[r2SCAN meta-GGA] Co₃Si in P6₃/mmc: density = 8.03 g/cm³, energy above competing phases = 96 meV/atom, cohesive energy = 4.86 eV/atom, states at Fermi level = 0.57 per eV per atom